Simulation summary

initially unpassivated iridium (100) surface with iodine adsorbed to an areal density of 10.2 atoms/nm², reaction 1/2 I2(g) → I(surface), 1.18 nm² cell; r2SCAN+rVV10 (remark: this method missed its lab check; a rebuilt layer, which a real surface needn't reach); mean reaction energy (from zero up to this coverage): -1.54 eV; mean reaction energy (from 6.8 per nm² up to this coverage): -0.35 eV
clean SrO-terminated tetragonal SrTiO<sub>3</sub>(001) surface after substitution of 0.8 O nm⁻² by 2 Br each, reaction O(surface) + 2 HBr(g) → 2 Br(surface) + H2O(g), 1.21 nm² cell; RPBE//r2SCAN+rVV10 (remark: not checked against measurements); mean reaction energy (from zero up to this coverage): -3.57 eV
initially bare GaAs(110), after adsorbing 8.9 O per nm², reaction 1/2 O2(g) → O(surface), 1.35 nm² cell; rev-vdW-DF2//r2SCAN+rVV10 (remark: r2SCAN+rVV10 missed its lab check on metals; a rebuilt layer, which a real surface needn't reach); mean reaction energy (from zero up to this coverage): -2.48 eV; mean reaction energy (from 4.4 per nm² up to this coverage): -2.46 eV
initially bare Pd(111), after adsorbing 15.3 Cl per nm², reaction 1/2 Cl2(g) → Cl(surface), 0.79 nm² cell; RPBE//r2SCAN+rVV10 (remark: r2SCAN+rVV10 missed its lab check; a rebuilt layer, which a real surface needn't reach; its electronic state is in doubt; r2SCAN+rVV10's magnetism here may be an artefact); mean reaction energy (from zero up to this coverage): -0.65 eV; mean reaction energy (from 11.5 per nm² up to this coverage): -0.21 eV
GaN(10-10), with one NH2 on each top Ga and one H on each top N, after adsorbing 2.0 HCl per nm², reaction HCl(g) → HCl(surface, split or whole), 0.99 nm² cell; HSE06//r2SCAN+rVV10 (remark: not checked against measurements); mean reaction energy (from zero up to this coverage): -1.48 eV; mean reaction energy (from 1.0 per nm² up to this coverage): -1.60 eV
Ge(100)-(2×1), with one Cl on each dimer atom, after replacing 1.6 Cl per nm² by F, reaction Cl(surface) + 1/2 F2(g) → F(surface) + 1/2 Cl2(g), 1.28 nm² cell; RPBE//r2SCAN+rVV10 (remark: r2SCAN+rVV10 missed its lab check on metals); mean reaction energy (from zero up to this coverage): -1.55 eV
initially bare hexagonal La2O3(0001), after adsorbing 11.6 HBr per nm², reaction HBr(g) → HBr(surface, split or whole), 1.20 nm² cell; rev-vdW-DF2//r2SCAN+rVV10 (remark: not checked against measurements; a rebuilt layer, which a real surface needn't reach); mean reaction energy (from zero up to this coverage): -1.90 eV; mean reaction energy (from 7.5 per nm² up to this coverage): -1.70 eV
initially unpassivated rhodium (111) surface with iodine adsorbed to an areal density of 4.0 atoms/nm², reaction 1/2 I2(g) → I(surface), 0.75 nm² cell; rev-vdW-DF2//r2SCAN+rVV10 (remark: r2SCAN+rVV10 missed its lab check; r2SCAN+rVV10's magnetism here may be an artefact); mean reaction energy (from zero up to this coverage): -2.20 eV; mean reaction energy (from 1.3 per nm² up to this coverage): -2.17 eV
initially bare Ag(111), after adsorbing 10.4 F per nm², reaction 1/2 F2(g) → F(surface), 0.86 nm² cell; RPBE//r2SCAN+rVV10 (remark: r2SCAN+rVV10 missed its lab check; a rebuilt layer, which a real surface needn't reach); mean reaction energy (from zero up to this coverage): -1.99 eV; mean reaction energy (from 7.0 per nm² up to this coverage): -1.84 eV
partially Br-exchanged AlN(10-10) (6.5 NH<sub>2</sub> per nm² replaced by Br), originally with one NH<sub>2</sub> on each top Al and one H on each top N, reaction NH2(surface) + HBr(g) → Br(surface) + NH3(g), 0.93 nm² cell; (RPA+rSE)@PBEsol//r2SCAN+rVV10 (remark: not checked against measurements); mean reaction energy (from zero up to this coverage): -0.63 eV
4H-SiC(000-1) with one H on each top C atom, after adsorbing 12.2 O per nm², reaction O(g) → O(surface), 0.98 nm² cell; RPBE//r2SCAN+rVV10 (remark: r2SCAN+rVV10 missed its lab check on metals; a rebuilt layer, which a real surface needn't reach; on the hexagonally stacked one of this polytype's two terraces); mean reaction energy (from zero up to this coverage): -5.51 eV
H-adsorbed ZrN(100) (θ = 7.2 H/nm², initially adsorbate-free surface), reaction H(g) → H(surface), 0.84 nm² cell; rev-vdW-DF2//r2SCAN+rVV10 (remark: not checked against measurements; a rebuilt layer, which a real surface needn't reach); mean reaction energy (from zero up to this coverage): -2.41 eV
initially bare Ru(10-10), after adsorbing 8.7 Cl per nm², reaction HCl(g) → Cl(surface) + 1/2 H2(g), 0.92 nm² cell; RPBE//r2SCAN+rVV10 (remark: r2SCAN+rVV10 missed its lab check; r2SCAN+rVV10's magnetism here may be an artefact); mean reaction energy (from zero up to this coverage): -0.87 eV
initially bare α-Al2O3(1-102), after replacing 12.3 O per nm² by S, reaction O(surface) + H2S(g) → S(surface) + H2O(g), 1.22 nm² cell; (RPA+rSE)@PBEsol//r2SCAN+rVV10 (remark: not checked against measurements; a rebuilt layer, which a real surface needn't reach); mean reaction energy (from zero up to this coverage): 0.96 eV
initially bare Si(100), with buckled dimers (p(2×2)), after adsorbing 6.8 S per nm², reaction S(g) → S(surface), 1.18 nm² cell; RPBE//r2SCAN+rVV10 (remark: r2SCAN+rVV10 missed its lab check on metals; a rebuilt layer, which a real surface needn't reach); mean reaction energy (from zero up to this coverage): -4.34 eV
amine-functionalized monoclinic HfO<sub>2</sub>(001) with 3.8 NH<sub>2</sub>/nm² and 3.8 OH/nm², both in bridging sites, after HF adsorption at 7.6 molecules/nm², reaction HF(g) → HF(surface, split or whole), 1.05 nm² cell; RPBE//r2SCAN+rVV10 (remark: not checked against measurements; a rebuilt layer, which a real surface needn't reach; the starting surface has a lower form); mean reaction energy (from zero up to this coverage): -1.29 eV; mean reaction energy (from 5.7 per nm² up to this coverage): -0.97 eV
O-adsorbed InP(110) (θ = 2.0 O/nm², initially adsorbate-free surface), reaction O(g) → O(surface), 1.47 nm² cell; HSE06//r2SCAN+rVV10 (remark: r2SCAN+rVV10 missed its lab check on metals; a rebuilt layer, which a real surface needn't reach); mean reaction energy (from zero up to this coverage): -5.37 eV
initially bare diamond(100), with symmetric dimers (2×1), after adsorbing 7.9 HF per nm², reaction HF(g) → HF(surface, split or whole), 1.01 nm² cell; r2SCAN+rVV10 (remark: this method missed its lab check on metals; r2SCAN+rVV10's magnetism here may be an artefact); mean reaction energy (from zero up to this coverage): -3.29 eV; mean reaction energy (from 4.0 per nm² up to this coverage): -3.28 eV
β-Si<sub>3</sub>N<sub>4</sub>(0001) surface bearing 6.0 NH<sub>2</sub> and 6.0 NH per nm², with 5.3 HF per nm² adsorbed, reaction HF(g) → HF(surface, split or whole), 1.50 nm² cell; HSE06//r2SCAN+rVV10 (remark: not checked against measurements); mean reaction energy (from zero up to this coverage): -1.12 eV; mean reaction energy (from 4.0 per nm² up to this coverage): -1.36 eV
clean CoSi<sub>2</sub>(111) (Si-Co-Si trilayer at the surface) after uptake of 8.2 N/nm², reaction NH3(g) → N(surface) + 3/2 H2(g), 1.10 nm² cell; rev-vdW-DF2//r2SCAN+rVV10 (remark: not checked against measurements; a rebuilt layer, which a real surface needn't reach); mean reaction energy (from zero up to this coverage): -0.12 eV
initially unpassivated copper (100) surface with fluorine adsorbed to an areal density of 1.0 atoms/nm², reaction HF(g) → F(surface) + 1/2 H2(g), 1.01 nm² cell; RPBE//r2SCAN+rVV10 (remark: r2SCAN+rVV10 missed its lab check); mean reaction energy (from zero up to this coverage): 0.03 eV
fluorinated anatase TiO2(001), with 4.7 terminal F per nm², after replacing 3.1 O per nm² by 2 F each, reaction O(surface) + 2 HF(g) → 2 F(surface) + H2O(g), 1.28 nm² cell; r2SCAN+rVV10 (remark: not checked against measurements; a rebuilt layer, which a real surface needn't reach); mean reaction energy (from zero up to this coverage): -1.53 eV; mean reaction energy (from 2.3 per nm² up to this coverage): -1.47 eV
HF-covered rutile GeO<sub>2</sub>(110) (2.8 HF/nm², initially bare), reaction HF(g) → HF(surface, split or whole), 1.07 nm² cell; RPA@PBEsol//r2SCAN+rVV10 (remark: not checked against measurements; sensitive to the slab's thickness); mean reaction energy (from zero up to this coverage): -1.67 eV
fluorinated monoclinic ZrO<sub>2</sub>(001) surface bearing 7.5 bridging F/nm², after 2.8 O/nm² were each substituted by 2 F, reaction O(surface) + 2 HF(g) → 2 F(surface) + H2O(g), 1.07 nm² cell; RPBE//r2SCAN+rVV10 (remark: not checked against measurements; a rebuilt layer, which a real surface needn't reach); mean reaction energy (from zero up to this coverage): -1.20 eV; mean reaction energy (from 1.9 per nm² up to this coverage): -1.11 eV